Computed values

crystal & case & functional & remark & gain of s electrons in the atom's sphere (relative to the same atom without the defect) \\
\hline
amorphous indium gallium zinc oxide with an atomic ratio of In:Ga:Zn = 1:2:1 & Ga atom (with a share of the trapped electrons; neighbours O at 1.89, 1.97 and 2.02 Å; H at 2.05 Å; nearest metal Ga at 2.40 Å; 1.69 Å from the defect) at an O vacancy holding one H (charge -1; as H on metal; the missing O was bonded to 1 In and 2 Ga; nearest metals Ga at 1.7 Å, Ga at 2.1 Å, Ga at 2.5 Å, In at 3.2 Å and In at 3.4 Å) & DFT (r2SCAN) & a learned potential made the glass; metals trap two of the electrons, and in HSE06 such forms are almost never as stable as charge +1; includes a lasting rearrangement of the glass & 0.15 \\